Relaxed structures from a DFT study of these cases:
- HfCl4 adsorbed on a full inhibitor layer of benzoic acid (bound by PhCOOH → C7H5O2* + ½ H2; 5.4 per nm²) on bare Cu(111)
- the reaction [C7H5O2]* + HfCl4 → Cl* + [C7H5O2]HfCl3* at a full inhibitor layer of benzoic acid (bound by PhCOOH → C7H5O2* + ½ H2; 5.4 per nm²) on bare Cu(111)
- the reaction HfCl4 → HfCl3* + Cl* at a full inhibitor layer of benzoic acid (bound by PhCOOH → C7H5O2* + ½ H2; 5.4 per nm²) on bare Cu(111)
- HfCl4 adsorbed on a full inhibitor layer of benzoic acid (bound by PhCOOH → C7H5O2* + ½ H2; 5.4 per nm²), less one molecule per cell, on bare Cu(111)
- the reaction HfCl4 → HfCl3* + Cl* at a full inhibitor layer of benzoic acid (bound by PhCOOH → C7H5O2* + ½ H2; 5.4 per nm²), less one molecule per cell, on bare Cu(111)
- the reaction [C7H5O2]* + HfCl4 → Cl* + [C7H5O2]HfCl3* at a full inhibitor layer of benzoic acid (bound by PhCOOH → C7H5O2* + ½ H2; 5.4 per nm²), less one molecule per cell, on bare Cu(111)

They can include metastable forms and reference structures, such as a clean host or a free molecule. Learned potentials proposed many of the starting structures, and made any amorphous part.

A slab (C49Cl4Cu108H35HfO14), relaxed in r2SCAN+rVV10 with the first 54 atoms held:
211
Lattice="13.0813 0 0 -6.5407 11.3288 0 0 0 32.5" pbc="T T F"
Cu 2.907 0 6
Cu 7.267 0 6
Cu 11.628 0 6
Cu 0.727 1.259 6
Cu 5.087 1.259 6
Cu 9.448 1.259 6
Cu -1.454 2.518 6
Cu 2.907 2.518 6
Cu 7.267 2.518 6
Cu 0.727 3.776 6
Cu 5.087 3.776 6
Cu 9.448 3.776 6
Cu -1.454 5.035 6
Cu 2.907 5.035 6
Cu 7.267 5.035 6
Cu -3.634 6.294 6
Cu 0.727 6.294 6
Cu 5.087 6.294 6
Cu -1.454 7.553 6
Cu 2.907 7.553 6
Cu 7.267 7.553 6
Cu -3.634 8.811 6
Cu 0.727 8.811 6
Cu 5.087 8.811 6
Cu -5.814 10.07 6
Cu -1.453 10.07 6
Cu 2.907 10.07 6
Cu 1.454 0 8.056
Cu 5.814 0 8.056
Cu 10.174 0 8.056
Cu -0.727 1.259 8.056
Cu 3.634 1.259 8.056
Cu 7.994 1.259 8.056
Cu 1.454 2.518 8.056
Cu 5.814 2.518 8.056
Cu 10.174 2.518 8.056
Cu -0.727 3.776 8.056
Cu 3.634 3.776 8.056
Cu 7.994 3.776 8.056
Cu -2.907 5.035 8.056
Cu 1.454 5.035 8.056
Cu 5.814 5.035 8.056
Cu -0.727 6.294 8.056
Cu 3.634 6.294 8.056
Cu 7.994 6.294 8.056
Cu -2.907 7.553 8.056
Cu 1.454 7.553 8.056
Cu 5.814 7.553 8.056
Cu -5.087 8.811 8.056
Cu -0.727 8.811 8.056
Cu 3.634 8.811 8.056
Cu -2.907 10.07 8.056
Cu 1.454 10.07 8.056
Cu 5.814 10.07 8.056
Cu 13.047 0.003 10.123
Cu 2.15 1.24 10.082
Cu 6.557 1.245 10.11
Cu 10.883 1.236 10.121
Cu -0.003 2.496 10.131
Cu 4.354 2.502 10.086
Cu 8.721 2.52 10.069
Cu 2.17 3.758 10.113
Cu 10.899 3.766 10.112
Cu -0.047 5.009 10.117
Cu 4.331 5 10.071
Cu 8.711 5.047 10.149
Cu 2.166 6.268 10.096
Cu 6.56 6.251 10.087
Cu -4.348 7.544 10.103
Cu -0.017 7.524 10.102
Cu 4.342 7.559 10.056
Cu 2.16 8.792 10.06
Cu 6.535 8.788 10.072
Cu -4.353 10.062 10.091
Cu 4.354 10.052 10.113
Cu -2.174 11.297 10.108
Cu 2.156 11.316 10.112
Cu 6.538 3.78 10.155
Cu -2.187 6.28 10.189
Cu -2.187 8.798 10.165
Cu -0.017 10.079 10.156
Cu 5.074 6.292 11.992
Cu 7.234 10.047 12.048
Cu 9.419 1.25 12.096
Cu 5.141 1.256 12.07
Cu 2.905 2.489 12.08
Cu 7.261 2.535 12.122
Cu 11.602 2.474 12.111
Cu 0.721 3.718 12.127
Cu 5.085 3.761 12.15
Cu 9.421 3.795 12.085
Cu 0.703 6.272 12.101
Cu 2.94 7.524 12.091
Cu 7.227 7.513 12.078
Cu 0.739 8.78 12.069
Cu 5.118 8.766 12.135
Cu 2.869 10.042 12.073
Cu -3.624 11.312 12.076
Cu 0.689 1.189 12.191
Cu 2.933 5.026 12.182
Cu 9.403 6.317 12.209
Cu -1.437 7.547 12.191
Cu -3.706 8.839 12.152
Cu 5.022 11.253 12.21
Cu -1.518 4.992 12.26
Cu 7.239 5.034 12.328
Cu -1.459 10.07 12.262
Cu 0.72 11.305 12.276
O 3.198 1.263 13.742
O 8.618 2.163 13.77
O 11.642 2.457 14.026
Cl 1.232 5.022 13.98
O -3.721 6.627 14.136
O -0.849 7.684 14.065
O -4.091 8.843 14.094
O 1.016 1.036 14.176
O -1.689 4.674 14.249
Cl 2.332 8.493 14.205
O 4.623 11.054 14.244
O 7.489 0.309 14.293
Cl 4.326 4.425 14.32
O 5.278 8.923 14.33
O -1.291 9.876 14.252
Hf 4.452 7.006 14.543
C 2.203 1.133 14.557
C 8.051 1.38 14.627
O 7.313 4.676 14.551
C -1.464 3.521 14.708
C -3.848 7.75 14.692
C -0.914 8.769 14.725
C 4.851 10.032 14.889
O 6.379 6.648 14.98
C 6.816 5.457 15.354
H 4.638 1.285 15.705
H 9.172 3.599 15.673
H 0.733 6.966 15.905
C 2.52 1.099 15.994
C 8.096 1.79 16.047
H 11.202 1.325 16.135
C -1.21 3.349 16.165
H -2.775 5.86 16.225
C -3.684 7.789 16.166
C -0.516 8.688 16.161
H 2.63 10.621 16.298
C 3.838 1.202 16.433
C 8.754 2.955 16.433
H -4.465 9.769 16.362
C 4.664 9.953 16.355
H 0.478 0.836 16.545
H 5.57 3.32 16.512
H -0.491 5.339 16.466
C 0.331 7.677 16.614
H 6.995 0.079 16.704
Cl 3.565 6.639 16.69
H 6.639 9.19 16.675
H -1.693 10.372 16.707
C 11.578 2.123 16.761
C 6.558 5.204 16.804
C -3.111 6.7 16.821
C 1.487 0.936 16.915
C -0.715 4.393 16.94
C -4.088 8.906 16.894
C 3.44 10.281 16.928
C 7.508 0.978 17.018
C 5.706 9.471 17.143
C -1.023 9.608 17.07
C 5.841 4.086 17.225
H 7.383 7.09 17.394
C 6.873 6.2 17.726
C 4.106 1.147 17.791
C 8.857 3.282 17.776
C 0.668 7.602 17.958
H 5.132 1.199 18.126
C 11.731 1.956 18.127
H 9.381 4.182 18.067
C -2.962 6.728 18.2
C 1.761 0.906 18.272
C -0.517 4.209 18.303
H 1.353 6.832 18.292
C -3.998 8.899 18.278
C 3.258 10.099 18.291
C 7.616 1.309 18.358
C -0.71 9.515 18.418
C 5.434 3.993 18.547
C 5.536 9.352 18.513
H 11.461 1.01 18.583
C 3.074 1.014 18.712
C 8.303 2.457 18.742
H -2.482 5.9 18.706
H 2.292 10.305 18.728
H -4.335 9.76 18.84
C -0.853 2.999 18.9
H 4.822 3.161 18.86
H -0.115 5.02 18.899
C -3.431 7.811 18.931
C 0.141 8.512 18.865
H 0.951 0.786 18.98
H 7.171 0.663 19.109
C 6.539 6.056 19.062
H 6.359 9.002 19.123
C 4.305 9.646 19.086
H -1.154 10.214 19.119
C 5.797 4.959 19.474
H 3.298 0.981 19.773
H 8.393 2.714 19.791
H 6.833 6.819 19.774
H 0.393 8.438 19.918
H -0.72 2.868 19.969
H -3.332 7.818 20.011
H 4.156 9.513 20.151
H 5.49 4.862 20.509

A slab (C49Cu108H35O14), relaxed in r2SCAN+rVV10 with the first 54 atoms held:
206
Lattice="13.0813 0 0 -6.5407 11.3288 0 0 0 27.5" pbc="T T F"
Cu 2.907 0 6
Cu 7.267 0 6
Cu 11.628 0 6
Cu 0.727 1.259 6
Cu 5.087 1.259 6
Cu 9.448 1.259 6
Cu -1.454 2.518 6
Cu 2.907 2.518 6
Cu 7.267 2.518 6
Cu 0.727 3.776 6
Cu 5.087 3.776 6
Cu 9.448 3.776 6
Cu -1.454 5.035 6
Cu 2.907 5.035 6
Cu 7.267 5.035 6
Cu -3.634 6.294 6
Cu 0.727 6.294 6
Cu 5.087 6.294 6
Cu -1.454 7.553 6
Cu 2.907 7.553 6
Cu 7.267 7.553 6
Cu -3.634 8.811 6
Cu 0.727 8.811 6
Cu 5.087 8.811 6
Cu -5.814 10.07 6
Cu -1.453 10.07 6
Cu 2.907 10.07 6
Cu 1.454 0 8.055
Cu 5.814 0 8.055
Cu 10.174 0 8.055
Cu -0.727 1.259 8.055
Cu 3.634 1.259 8.055
Cu 7.994 1.259 8.055
Cu 1.454 2.518 8.055
Cu 5.814 2.518 8.055
Cu 10.174 2.518 8.055
Cu -0.727 3.776 8.055
Cu 3.634 3.776 8.055
Cu 7.994 3.776 8.055
Cu -2.907 5.035 8.055
Cu 1.454 5.035 8.055
Cu 5.814 5.035 8.055
Cu -0.727 6.294 8.055
Cu 3.634 6.294 8.055
Cu 7.994 6.294 8.055
Cu -2.907 7.553 8.055
Cu 1.454 7.553 8.055
Cu 5.814 7.553 8.055
Cu -5.087 8.811 8.055
Cu -0.727 8.811 8.055
Cu 3.634 8.811 8.055
Cu -2.907 10.07 8.055
Cu 1.454 10.07 8.055
Cu 5.814 10.07 8.055
Cu 2.162 1.225 10.11
Cu 6.546 1.229 10.094
Cu 10.88 1.238 10.147
Cu -0.021 2.491 10.095
Cu 4.366 2.522 10.088
Cu 8.712 2.504 10.065
Cu 10.91 3.737 10.087
Cu 2.168 3.762 10.1
Cu 6.527 3.764 10.092
Cu 0.009 5.023 10.119
Cu 4.336 5.021 10.097
Cu 8.725 5.044 10.072
Cu -2.2 6.279 10.085
Cu 2.156 6.262 10.123
Cu 6.531 6.306 10.104
Cu 0.012 7.536 10.107
Cu 4.364 7.53 10.109
Cu 8.7 7.532 10.118
Cu -2.192 8.795 10.064
Cu 2.172 8.808 10.107
Cu 4.366 10.034 10.102
Cu -4.393 10.065 10.119
Cu 0.011 10.052 10.123
Cu -2.208 11.313 10.089
Cu 2.168 11.316 10.121
Cu 6.546 8.805 10.195
Cu 6.517 11.311 10.157
Cu 9.442 3.804 12.042
Cu 7.304 5.024 12.044
Cu 0.704 1.253 12.139
Cu 5.079 1.252 12.073
Cu 9.367 1.292 12.133
Cu 2.95 2.484 12.064
Cu 7.251 2.549 12.097
Cu 0.71 3.74 12.113
Cu -1.468 5.008 12.064
Cu 5.098 6.227 12.119
Cu 2.887 7.51 12.069
Cu -1.481 7.552 12.065
Cu -3.622 8.796 12.069
Cu -1.474 10.025 12.07
Cu 2.885 10.064 12.109
Cu 11.551 2.513 12.201
Cu 5.093 3.733 12.162
Cu 2.859 5.003 12.165
Cu -3.597 6.265 12.19
Cu 0.657 6.257 12.225
Cu 7.299 7.52 12.237
Cu 5.064 8.707 12.179
Cu 0.729 8.778 12.179
Cu 7.243 10.085 12.25
Cu -3.607 11.307 12.183
Cu 0.654 11.292 12.189
Cu 5.034 11.304 12.161
O 0.842 2.479 13.837
O 8.438 2.021 13.859
O 5.242 4.904 13.895
O 3.9 10.723 13.85
O 3.02 5.034 14.144
O 0.973 8.612 14.119
O -3.601 10.981 14.119
O 7.104 0.251 14.18
O -1.362 2.565 14.222
O 9.451 6.221 14.154
O 0.353 6.454 14.195
O 7.536 7.399 14.192
O 4.715 8.658 14.154
O -5.793 10.496 14.219
C 7.695 1.275 14.597
C -0.173 2.59 14.623
C 4.185 5.016 14.617
C 4.26 9.737 14.601
C 0.6 7.569 14.737
C 8.515 6.83 14.755
C -4.668 10.72 14.753
H 2.237 2.6 15.8
H 10.274 0.689 15.89
H 9.069 3.171 15.893
C 7.542 1.675 16.015
C 0.117 2.758 16.064
H 6.449 4.696 16.068
C 4.351 5.139 16.08
C 4.112 9.919 16.061
C 8.586 6.885 16.239
C 0.443 7.697 16.212
H 0.965 9.771 16.198
H -2.458 10.21 16.163
C -4.547 10.683 16.235
H -2.711 5.704 16.345
H 5.934 0.311 16.38
H 2.291 5.62 16.366
H 6.835 8.096 16.403
C 1.437 2.727 16.518
H -0.1 5.644 16.506
H 4.487 7.856 16.509
C 8.373 2.662 16.551
H 11.136 2.947 16.606
H 6.467 11.112 16.596
C 3.835 11.186 16.576
C 5.593 4.946 16.681
C 6.593 1.047 16.821
C 0.683 8.931 16.82
C -3.301 10.423 16.81
C 3.242 5.478 16.857
C -3.461 6.238 16.917
C 4.279 8.834 16.923
C -0.929 2.927 16.975
C 0.083 6.596 16.99
C 7.624 7.597 16.952
C -5.651 10.922 17.05
C 10.273 0.037 17.947
C 1.706 2.846 17.872
C 8.302 2.96 17.902
C 5.717 5.093 18.055
C 6.505 1.373 18.167
H 2.73 2.804 18.221
C 3.373 5.63 18.226
C 0.57 9.059 18.197
C -3.164 10.408 18.19
H 10.062 1.021 18.345
C -0.654 3.057 18.327
H 8.952 3.721 18.319
C -3.402 6.3 18.302
C 7.688 7.656 18.335
C 4.167 9.019 18.292
C -0.013 6.727 18.368
C -5.501 10.948 18.428
H 6.683 4.967 18.519
H -2.204 10.158 18.63
C 7.376 2.309 18.713
H 0.77 10.018 18.662
H 5.753 0.899 18.787
C 0.664 3.013 18.777
C 4.612 5.433 18.827
H -2.595 5.806 18.828
H 2.508 5.904 18.818
C 3.897 10.283 18.805
H 6.936 8.211 18.881
H -1.467 3.181 19.034
H -0.265 5.862 18.969
C 8.715 7.008 19.012
C 0.227 7.957 18.973
H 4.281 8.172 18.956
C -4.26 10.692 19
H -6.36 11.165 19.052
H 7.314 2.554 19.767
H 0.879 3.101 19.836
H 4.721 5.555 19.9
H 3.81 10.426 19.877
H 8.77 7.062 20.094
H 0.152 8.054 20.051
H -4.149 10.693 20.079

A slab (C49Cl4Cu108H35HfO14), relaxed in r2SCAN+rVV10 with the first 54 atoms held:
211
Lattice="13.0813 0 0 -6.5407 11.3288 0 0 0 32.5" pbc="T T F"
Cu 2.907 0 6
Cu 7.267 0 6
Cu 11.628 0 6
Cu 0.727 1.259 6
Cu 5.087 1.259 6
Cu 9.448 1.259 6
Cu -1.454 2.518 6
Cu 2.907 2.518 6
Cu 7.267 2.518 6
Cu 0.727 3.776 6
Cu 5.087 3.776 6
Cu 9.448 3.776 6
Cu -1.454 5.035 6
Cu 2.907 5.035 6
Cu 7.267 5.035 6
Cu -3.634 6.294 6
Cu 0.727 6.294 6
Cu 5.087 6.294 6
Cu -1.454 7.553 6
Cu 2.907 7.553 6
Cu 7.267 7.553 6
Cu -3.634 8.811 6
Cu 0.727 8.811 6
Cu 5.087 8.811 6
Cu -5.814 10.07 6
Cu -1.453 10.07 6
Cu 2.907 10.07 6
Cu 1.454 0 8.056
Cu 5.814 0 8.056
Cu 10.174 0 8.056
Cu -0.727 1.259 8.056
Cu 3.634 1.259 8.056
Cu 7.994 1.259 8.056
Cu 1.454 2.518 8.056
Cu 5.814 2.518 8.056
Cu 10.174 2.518 8.056
Cu -0.727 3.776 8.056
Cu 3.634 3.776 8.056
Cu 7.994 3.776 8.056
Cu -2.907 5.035 8.056
Cu 1.454 5.035 8.056
Cu 5.814 5.035 8.056
Cu -0.727 6.294 8.056
Cu 3.634 6.294 8.056
Cu 7.994 6.294 8.056
Cu -2.907 7.553 8.056
Cu 1.454 7.553 8.056
Cu 5.814 7.553 8.056
Cu -5.087 8.811 8.056
Cu -0.727 8.811 8.056
Cu 3.634 8.811 8.056
Cu -2.907 10.07 8.056
Cu 1.454 10.07 8.056
Cu 5.814 10.07 8.056
Cu 4.355 2.503 10.045
Cu 8.713 0.005 10.106
Cu 2.164 1.245 10.117
Cu 6.545 1.258 10.079
Cu -0.031 2.49 10.102
Cu 8.728 2.487 10.118
Cu 10.877 3.733 10.109
Cu 2.186 3.78 10.121
Cu 6.535 3.776 10.068
Cu 0.007 5.003 10.085
Cu 4.342 5.039 10.106
Cu 8.72 5.033 10.093
Cu -2.193 6.276 10.067
Cu 2.179 6.283 10.142
Cu 6.523 6.304 10.137
Cu 0.006 7.533 10.084
Cu 8.694 7.526 10.092
Cu -2.192 8.798 10.061
Cu 2.185 8.787 10.087
Cu 0.006 10.038 10.1
Cu -4.407 10.064 10.118
Cu 4.376 10.057 10.097
Cu -2.211 11.297 10.081
Cu 10.882 1.231 10.203
Cu 4.341 7.543 10.159
Cu 6.54 8.806 10.188
Cu 6.521 11.313 10.187
Cu 5.086 1.188 12.049
Cu 5.077 3.753 12.034
Cu -1.478 5.001 12.043
Cu -1.457 7.554 12.042
Cu -3.629 8.809 12.037
Cu 2.873 10.078 12.039
Cu 2.937 2.496 12.076
Cu 7.224 2.479 12.09
Cu 0.725 3.74 12.106
Cu 9.431 3.766 12.131
Cu 7.243 5.058 12.083
Cu 0.64 6.231 12.105
Cu -3.577 6.297 12.118
Cu 0.741 8.814 12.137
Cu -1.456 10.04 12.124
Cu 0.681 11.308 12.143
Cu 0.724 1.259 12.155
Cu 11.556 2.529 12.216
Cu 2.868 5.049 12.217
Cu 5.064 6.268 12.172
Cu 2.841 7.564 12.217
Cu 7.305 7.563 12.216
Cu 5.061 8.794 12.16
Cu -3.615 11.3 12.172
Cu 5.06 11.311 12.23
Cu 9.363 1.208 12.296
Cu -5.773 10.099 12.314
O 0.883 2.471 13.842
Cl 7.852 3.85 13.933
O 0.376 6.309 14.044
O 1.718 8.104 14.016
Cl 4.447 2.589 14.108
O 5.164 5.838 14.079
O -3.403 6.476 14.061
O 7.623 7.376 14.141
O 4.75 8.83 14.069
O -1.303 2.79 14.208
O 3.006 5.241 14.213
O 4.853 11.073 14.164
O 9.047 1.156 14.376
O -5.596 10.245 14.419
Cl -1.341 9.12 14.459
O -3.553 11.094 14.528
C -0.128 2.659 14.623
C 0.986 7.248 14.621
Hf 4.999 0.223 14.652
C 4.15 5.438 14.72
C 8.653 6.89 14.684
C 4.712 9.933 14.69
O 7.026 0.299 14.771
C 8.118 0.917 15.146
C -4.598 10.536 15.081
H 2.26 2.371 15.855
H 6.441 4.727 15.948
C 0.152 2.708 16.075
H 9.245 3.132 16.131
C 0.795 7.364 16.088
C 4.35 5.147 16.168
H -0.138 5.442 16.218
H -2.472 5.893 16.247
C 8.667 6.791 16.165
H 4.567 7.731 16.205
H 1.706 9.29 16.24
C 4.486 9.865 16.154
H 10.879 0.653 16.369
H 6.746 7.696 16.35
C 8.176 1.331 16.568
C 1.446 2.513 16.555
H 11.192 3.067 16.579
C 5.613 4.79 16.641
H -2.591 9.355 16.556
C -4.525 10.309 16.551
H 2.304 5.457 16.674
C -3.317 6.243 16.828
C 0.186 6.311 16.775
C 1.227 8.487 16.786
C 4.471 8.629 16.799
Cl 4.719 1.05 16.863
C 8.827 2.512 16.915
C 7.576 7.263 16.892
C 4.324 11.034 16.892
H -6.44 11.195 16.883
C -0.897 2.908 16.973
C 3.282 5.222 17.055
C -3.403 9.739 17.156
C -5.581 10.737 17.347
H 0.539 10.969 17.289
C 7.59 0.55 17.561
C 1.679 2.488 17.922
C 5.791 4.509 17.987
C 8.898 2.892 18.246
C -3.321 6.177 18.214
C 0.062 6.362 18.153
C 1.055 8.554 18.163
C 4.331 8.565 18.176
H 2.682 2.309 18.284
C -0.66 2.884 18.338
H 6.768 4.213 18.342
C 7.572 7.179 18.274
C 4.181 10.969 18.27
C 3.476 4.997 18.41
H 9.373 3.828 18.504
C -3.328 9.63 18.533
H -0.347 5.512 18.682
H -2.462 5.774 18.735
H 4.307 7.598 18.665
H 1.404 9.422 18.705
C -5.498 10.641 18.729
H 10.605 0.555 18.839
C 0.631 2.67 18.813
C 0.488 7.487 18.85
H 6.721 7.551 18.831
C 7.67 0.928 18.892
C 4.732 4.631 18.878
C 8.663 6.632 18.937
C 4.192 9.737 18.914
H -1.484 3.018 19.03
H -2.451 9.177 18.98
H 2.635 5.084 19.089
C 8.325 2.102 19.237
C -4.368 10.1 19.326
H -6.316 11.011 19.333
H 7.21 0.311 19.655
H 0.818 2.636 19.881
H 4.886 4.432 19.934
H 0.388 7.528 19.929
H 8.666 6.575 20.02
H 4.079 9.687 19.992
H 8.379 2.414 20.275
H -4.304 10.03 20.406
